Calculated properties

| crystal | system | method | remark | quadrupole coupling C_Q of ⁶⁷Zn [MHz] | field-gradient asymmetry η |
|---|---|---|---|---|---|
| amorphous InGaZnO4 (cooled at 270 K/ps) | Zn atom (bonded to 4 O at 1.95 to 2.05 Å), defect-free, quenched sample 5 | r2SCAN | such values missed their lab check; a learned potential made the glass | 20.8 | 0.65 |